tetragonal PbBiO$_2$Br in I4mm / r²SCAN with spin-orbit coupling / r2SCAN spin splitting at the valence band maximum: 39 meV / spin splitting at the bottom of the conduction band with the r2SCAN meta-GGA: 92 meV / r²SCAN conduction-band-edge Rashba constant: 1.05 eV Å / fraction of the CBM spin texture along a single axis (r2SCAN): 50 % / overall weight of one spin axis in the CB-edge spin texture with the r2SCAN meta-GGA: 50 %
orthorhombic LiGe$_2$SbTe$_4$ in Cmmm / HSE06 / calculated band-gap energy: 0.48 eV
A15 Nb$_3$Sn in Pm$\bar{3}$n / PBEsol / magnetic moment: 0.00 Bohr magnetons per atom
cubic RhH in Fm$\bar{3}$m, treated as non-magnetic / r2SCAN / volume per atom: 8.1 A^3/atom
Si2O3 in R-3c / r2SCAN / m*$_{DOS}$,e: 5.64 mₑ / smallest principal value of the conduction-band effective mass tensor: 0.69 mₑ / electron effective mass in the heaviest direction: 2.71 mₑ / energy separation to the next conduction band at the CBM: 0.24 eV / density of states effective mass of holes m$_{dh}$: 0.66 mₑ / hole effective mass in the lightest direction: 0.35 mₑ
rhombohedral Na$_4$CaP$_2$ in R$\bar{3}$m / GW (G₀W₀@r²SCAN) / calculated band-gap energy: 2.06 eV
La2CCl in R-3m / isotropic Eliashberg theory in PBEsol / superconducting transition temperature from isotropic Eliashberg theory: 0.3 K
tetragonal Li$_6$MgO$_4$ in P4$_2$/nmc / r2SCAN / formation enthalpy: -2.14 eV per atom
cubic Fe$_2$AlSi in Fm$\bar{3}$m / r2SCAN / formation enthalpy: -0.25 eV per atom
HfSiTe in P4/nmm / rev-vdW-DF2 / calculated band-gap energy: 0.00 eV
VCrSi4 in P4/mmm / r2SCAN / magnetic moment: 0.00 Bohr magnetons per atom
orthorhombic Cs$_2$Te$_2$ in Immm / r²SCAN+rVV10 / magnetic moment: 0.00 Bohr magnetons per atom
ZrCu4Ag in F-43m / PBEsol / phonon-limited electrical resistivity at room temperature in the lowest-resistivity direction: 31.80 uOhm cm / maximum-to-minimum directional resistivity ratio: 1.00 / ρ$_{ph}$(77 K) from Ziman's resistivity formula: 5.00 uOhm cm / relative temperature coefficient of the electron-phonon resistivity, d(ln ρ)/dT, at room temperature: 0.36 % per K / Drude relaxation time at room temperature: 9.3 fs / plasma frequency (PBEsol): 4.06 eV
rhombohedral TaNCl in R$\bar{3}$m / r²SCAN+rVV10 / magnetic moment: 0.00 Bohr magnetons per atom
rhombohedral Pb$_3$Sb$_2$Te$_2$S$_4$ in R$\bar{3}$m / r²SCAN+rVV10 / ρ: 6.75 g/cm3 / decomposition energy (negative if stable): 7 meV/atom / cohesive energy per atom: 3.38 eV per atom
rhombohedral KCu$_4$P$_2$ in R$\bar{3}$m / r²SCAN+rVV10 / largest minus smallest principal plasma frequency: 4.76 eV